Within GGA-PBEsol, a Pt dopant on an In site in indium gallium zinc oxide (ZnInGaO₄) (R3m, no. 160) (ordered model, q = +1) (remark: its small supercell probably lowers the symmetry) is found to have a distance from Pt to O (the 6 nearest O) of 2.04 Å and a stretching force constant between Pt and O (the 6 nearest O) of 10.1 eV/Å².